DFT results

Within r²SCAN, H at the Σ13 (431)[-111] symmetric tilt grain boundary in bcc Mo (0.99 solute atoms per nm²) (remark: this method missed its lab check) is found to have a segregation energy at the most favorable segregation site, referenced to the lowest-energy bulk Mo site (negative means segregation is favorable) of -0.78 eV.